Computed values

W (space group Im-3m), Re solute substituting for W at the screw dislocation with Burgers vector 1/2⟨111⟩, b = 1/2⟨111⟩, line direction ⟨111⟩, defect spacing of 8.2 Å along the line | DFT (PBEsol) | shortest interatomic distance to Re in the bulk crystal 2.73 Å | Löwdin charge of Re in the bulk 0.23 e